Computed values

Task: estimate the r2SCAN result for ZrO2: monoclinic ZrO2 with 2 C and 1 Y added, and 1 Zr removed, in charge state −1, structure 0c5823.
Answer: energy relative to the initial configuration -4.16 eV

Q: What does r²SCAN+rVV10, with faces that a learned potential relaxed and DFT didn't give for ILu₂Ni₂ (space group P6₃/mmc)?
A: The 5 nm particle formation energy from slabs optimized with a machine learning potential rather than DFT is -0.519 eV atom⁻¹.

Task: estimate the PBEsol result for 30 µm of 4H-GaN, doped to 2e15 cm⁻³.
Answer: formation energy with respect to the binary compounds 3.4 meV/atom

Task: estimate the r²SCAN+rVV10, harmonic result for PbCl2 (space group Fm-3m).
Answer: minimum optical phonon frequency at q = 0 (r2SCAN, imaginary given as negative) 78 cm^-1, highest Γ-point phonon frequency without LO-TO splitting (r2SCAN) 185 cm^-1, minimum r2SCAN phonon frequency at cell-doubling zone-boundary points (negative if imaginary) 33 cm^-1, r²SCAN minimum phonon frequency (negative if imaginary, otherwise set to 0) 0 cm^-1, highest r2SCAN phonon frequency 215 cm^-1 and centre of gravity of the r²SCAN vibrational density of states 110 cm^-1